Q: What does optB88-vdW//rev-vdW-DF2 give for *WO(CH₃)Cl₃ + *H → *WOCl₃ + *CH₄ on W(110) (remark: the same calculation in rev-vdW-DF2 missed its lab check; the barrier may be far too high, as the path may not begin at the reactant's lowest pose)?
A: The activation barrier from the separately adsorbed reactants is 1.18 eV.

Q: What does rev-vdW-DF2//r²SCAN+rVV10 give for the etch step CF4(g) → CF3 (near the surface, with no covalent bond to it) + F (on 1 Ga) (CF4 breaking its C-F bond) on bare GaP(110) (1.25 nm² cell) (remark: not checked against measurements)?
A: The adsorption energy before reaction (negative if bound) is -0.16 eV and the energy of the same dissociation (from the separated reactants to its lowest product found, which may be bonded otherwise than in the equation) is -0.64 eV.

Q: What does optB88-vdW//rev-vdW-DF2 give for the reaction Rh(cod)(Cp)* → Rh(cod)* + (Cp)* on Rh(111) precovered with 1.3 (Cp) per nm² (1.57 nm² cell, cod: 1,5-cyclooctadiene) (remark: the same calculation in rev-vdW-DF2 missed its lab check on clean surfaces' barriers; the path may rise further; only an estimate, as no saddle converged)?
A: The activation barrier from the adsorbed reactant is 0.57 eV.

Q: What does r²SCAN with half a core hole give for an O atom (neighbours Ga at 1.85 Å (which has 5 O), Ga at 1.90 Å (5 O), Ga at 1.91 Å (5 O)) in amorphous InGaZnO4 of low density (4.75 g/cm³) (defect-free, quenched sample 5, 1 eV broadening, energy scale calibrated to ZnO's measured peak) (remark: such values missed their lab check; a learned potential made the glass)?
A: The onset of the O K-edge absorption (where the cross-section reaches 0.25 Mb) is 533.07 eV, the centroid of the O K-edge absorption (over 528 to 548 eV) is 539.54 eV, the peak energy of the O K-edge absorption (1st of 3 peaks) is 536.5 eV, the peak energy of the O K-edge absorption (2nd of 3 peaks) is 540.7 eV and the peak energy of the O K-edge absorption (3rd of 3 peaks) is 546.4 eV.

Task: estimate the PBEsol ΔSCF on r²SCAN+rVV10 geometries result for an F atom (in F4S, which has no bond to the surface; bonded to S; F-S 1.75 Å; one of 2 alike) of reacted SF6 (split into F4S (with no bond to the surface) and 2 × F (on Si)) on Si(100)-(2×1), with one F on each dimer atom (coverage 0.85 per nm²) (remark: not checked against measurements; other products may be lower).
Answer: core-level F 1s binding-energy shift (relative to F bonded to S in gaseous SF6) -3.76 eV

Task: estimate the PBEsol on r²SCAN+rVV10 geometries result for the IrAl/Zn₀.₆₇Mg₀.₃₃O/IrAl stack in short circuit ((0001)-oriented wurtzite film, Al-terminated (001) electrodes) (8 cation planes thick, ordered alloy with zigzag chains of the rarer cation, CsCl-type IrAl strained to fit the film, single domain) (remark: the same calculation in r2SCAN+rVV10 missed its lab check; the electrode is strained by up to 6.2%; an interface reacted; a band edge is near the Fermi level in r2SCAN+rVV10, so carriers may spill into the film; includes any change in the interface's bonding).
Answer: change in the electron barrier on polarization switching (pointing away from the electrode minus toward it) -0.58 eV

Task: estimate the optB88-vdW//rev-vdW-DF2 result for the reaction Ti(N(CH3)2)3(Cp)* → Ti(CH3NCH2)(N(CH3)2)2(Cp)* + H* on Si-terminated C49-TiSi2(021) (axes a < c < b) (remark: the same calculation in rev-vdW-DF2 missed its lab check).
Answer: activation barrier from the adsorbed reactant 0.89 eV and energy of the transition state relative to the gas-phase reactant -0.45 eV

Task: estimate the r²SCAN+rVV10 result for MeOH adsorbed on GaN(0001), with H on three in four of the top Ga atoms (coverage 0.95 per nm², intact) (remark: the slab has an unscreened polarization field).
Answer: shortest bond from adsorbate O to surface Ga 2.00 Å, largest change in C-O bond length on adsorption 0.029 Å, largest change in O-H bond length on adsorption 0.019 Å and largest change in C-H bond length on adsorption -0.009 Å

Q: What does r²SCAN on r²SCAN+rVV10 geometries give for an S atom (in CH3O3S; bonded to 3 O and C; accepting an H bond from O) of the adsorbed product of the step OH* + MeSO3H → O3SMe* + H2O on hydroxylated rutile SnO2(110), with 4.7 terminal OH and 4.7 bridging OH per nm² (coverage 0.78 per nm²) (remark: the product may have lower forms)?
A: The Bader charge of S (ground state) is 3.21 e, the Bader charge of S (with the core hole, counting its charge) is 2.39 e and the adsorbate's gain of Bader electrons with the core hole (which overstates the charge transfer) is 0.15.

Task: estimate the r²SCAN ΔSCF result for Zr replacing In complexed with the F interstitial in bixbyite indium(III) oxide (charge 0, on the In site with 6 O at 2.13 to 2.23 Å, atom: Zr with 6 O at 2.07 to 2.21 Å and 1 F at 2.12 Å, part of the defect) (remark: such values missed their lab check, which had only other elements).
Answer: core-level Zr 3d binding-energy shift (relative to Zr on In's site at charge +1) -0.31 eV, initial-state part of the Zr 3d shift (relative to Zr on In's site at charge +1) -0.33 eV and final-state (screening) part of the Zr 3d shift (relative to Zr on In's site at charge +1) 0.02 eV

Task: estimate the HSE06 on r²SCAN geometries result for Li_i at the As-terminated core of the 30° Shockley partial in gallium(III) arsenide (F4̄3m) (Burgers vector 1/6⟨112⟩, line along ⟨110⟩, glide plane (111), core structure: glide set, with its core atoms paired along the line, one defect per 16.0 Å of line) (remark: the same calculation in r2SCAN missed its lab check in Si; includes the potential of a charged line, which depends on the cell).
Answer: binding energy to the dislocation (positive if they attract, Fermi level 0.12 eV above the valence band) -0.05 eV and binding energy to the dislocation (positive if they attract, Fermi level 0.93 eV above the valence band) 0.95 eV

Task: estimate the rev-vdW-DF2 result for the band of the antisymmetric Al-N stretch of N bonded to three Al and Hf (mixed with the Hf-N stretch of N bonded to three Al and Hf; the highest in wavenumber of 3 such; one mode per cell) at the reacting site after the step Hf(NMe2)4 → Hf(NMe2)3* + NMe2* on clean AlN(101̄0) slab (0.9 nm² cell) (remark: the product may have lower forms).
Answer: mean length of the stretching bonds 1.889 Å